DFT results

Calculations on tetragonal MgAg2ZrSe4 (magnesium silver zirconium selenide) (I-4, tetragonal) (in the MgAg2TiSe4 lattice) with AM05 yield an orientationally averaged effective hole mass (harmonic average) of 0.971 m0.
With HSE06 hybrid DFT, we obtain for tetragonal KRb3Li4Te4 (potassium rubidium lithium telluride) (I4mm, tetragonal) (ε_biax = -1% in the (001) plane) (remark: doubtful) an orientationally averaged effective hole mass (harmonic average) of 0.769 m0.